First-principles data

r2SCAN+rVV10 gives Bi$_2$InMg [P4/mmm, no. 123] (remark: metallic, and in good metals electrons carry most of the heat) a bulk over shear modulus of 6.51, a longitudinal sound speed of 2.53 km/s, a transverse sound speed of 0.90 km/s, a mean sound speed of 1.03 km/s, a Debye temperature of 101 K and a minimum lattice thermal conductivity of 0.26 W/(m K). r2SCAN+rVV10 predicts that C8H8NO9Pr [P-1] has a bulk over shear modulus of 2.19, a longitudinal sound speed of 4.42 km/s, a transverse sound speed of 2.35 km/s, a mean sound speed of 2.63 km/s, a Debye temperature of 371 K and a minimum lattice thermal conductivity of 1.1 W/(m K). DFT (r2SCAN) predicts that SnNiSb [Pmn2$_1$, no. 31] (remark: metallic, and in good metals electrons carry most of the heat) has a bulk over shear modulus of 2.88, a longitudinal sound speed of 4.06 km/s, a transverse sound speed of 1.98 km/s, a mean sound speed of 2.22 km/s, a Debye temperature of 241 K and a minimum lattice thermal conductivity of 0.59 W/(m K). DFT (r2SCAN) predicts that ZnPtSc$_2$ [P4/mmm, no. 123] (remark: metallic, and in good metals electrons carry most of the heat) has a bulk over shear modulus of 2.16, a longitudinal sound speed of 4.65 km/s, a transverse sound speed of 2.49 km/s, a mean sound speed of 2.78 km/s, a Debye temperature of 316 K and a minimum lattice thermal conductivity of 0.78 W/(m K). DFT (r2SCAN) gives IrCo$_5$Sc$_6$ [Cmmm, no. 65] (remark: metallic, and in good metals electrons carry most of the heat) a bulk over shear modulus of 1.58, a longitudinal sound speed of 5.53 km/s, a transverse sound speed of 3.24 km/s, a mean sound speed of 3.59 km/s, a Debye temperature of 427 K and a minimum lattice thermal conductivity of 1.1 W/(m K). r2SCAN+rVV10 gives Pb$_3$Na$_2$Br$_8$ [C2/m, no. 12] a bulk over shear modulus of 3.24, a longitudinal sound speed of 2.32 km/s, a transverse sound speed of 1.09 km/s, a mean sound speed of 1.22 km/s, a Debye temperature of 113 K and a minimum lattice thermal conductivity of 0.24 W/(m K). DFT (r2SCAN) predicts that Ba$_4$OF$_6$ [P4$_2$/nmc, no. 137] has a bulk over shear modulus of 2.73, a longitudinal sound speed of 4.21 km/s, a transverse sound speed of 2.09 km/s, a mean sound speed of 2.34 km/s, a Debye temperature of 251 K and a minimum lattice thermal conductivity of 0.60 W/(m K). r2SCAN+U predicts that AuCoO$_2$ [R$\bar{3}$m, no. 166] has a bulk over shear modulus of 2.77, a longitudinal sound speed of 5.38 km/s, a transverse sound speed of 2.66 km/s, a mean sound speed of 2.98 km/s, a Debye temperature of 399 K and a minimum lattice thermal conductivity of 1.2 W/(m K). r2SCAN+rVV10 gives C$_{10}$H$_{12}$N$_4$O$_5$S [P1, no. 1] a bulk over shear modulus of 2.46, a longitudinal sound speed of 4.23 km/s, a transverse sound speed of 2.17 km/s, a mean sound speed of 2.43 km/s, a Debye temperature of 346 K and a minimum lattice thermal conductivity of 1.1 W/(m K). DFT (r2SCAN) predicts that ordered Hf$_{0.75}$Ti$_{0.25}$Sb$_{0.5}$As$_{0.5}$ [P3m1, no. 156] (remark: metallic, and in good metals electrons carry most of the heat) has a bulk over shear modulus of 1.83, a longitudinal sound speed of 4.59 km/s, a transverse sound speed of 2.58 km/s, a mean sound speed of 2.87 km/s, a Debye temperature of 310 K and a minimum lattice thermal conductivity of 0.71 W/(m K). DFT (r2SCAN) gives AuNb$_2$Zr$_2$ [I4/mmm, no. 139] (remark: metallic, and in good metals electrons carry most of the heat) a bulk over shear modulus of 3.21, a longitudinal sound speed of 4.58 km/s, a transverse sound speed of 2.15 km/s, a mean sound speed of 2.42 km/s, a Debye temperature of 267 K and a minimum lattice thermal conductivity of 0.68 W/(m K). DFT (r2SCAN) gives AgCoSc$_4$ [F$\bar{4}$3m, no. 216] (remark: metallic, and in good metals electrons carry most of the heat) a bulk over shear modulus of 3.00, a longitudinal sound speed of 4.84 km/s, a transverse sound speed of 2.33 km/s, a mean sound speed of 2.62 km/s, a Debye temperature of 288 K and a minimum lattice thermal conductivity of 0.72 W/(m K). DFT (r2SCAN) predicts that TaNb14Al [P4/mmm] (remark: metallic, and in good metals electrons carry most of the heat) has a bulk over shear modulus of 4.83, a longitudinal sound speed of 5.02 km/s, a transverse sound speed of 2.02 km/s, a mean sound speed of 2.29 km/s, a Debye temperature of 260 K and a minimum lattice thermal conductivity of 0.74 W/(m K). DFT (r2SCAN) gives Rh$_2$ZnO$_4$ spinel a bulk over shear modulus of 3.20, a longitudinal sound speed of 6.29 km/s, a transverse sound speed of 2.96 km/s, a mean sound speed of 3.33 km/s, a Debye temperature of 445 K and a minimum lattice thermal conductivity of 1.4 W/(m K). DFT (r2SCAN) gives TlKO [C2/m, no. 12] a bulk over shear modulus of 1.80, a longitudinal sound speed of 2.65 km/s, a transverse sound speed of 1.50 km/s, a mean sound speed of 1.67 km/s, a Debye temperature of 173 K and a minimum lattice thermal conductivity of 0.38 W/(m K). DFT (r2SCAN) predicts that CuPt$_5$Si [P4/mmm, no. 123] (remark: metallic, and in good metals electrons carry most of the heat) has a bulk over shear modulus of 3.07, a longitudinal sound speed of 4.43 km/s, a transverse sound speed of 2.11 km/s, a mean sound speed of 2.37 km/s, a Debye temperature of 287 K and a minimum lattice thermal conductivity of 0.79 W/(m K).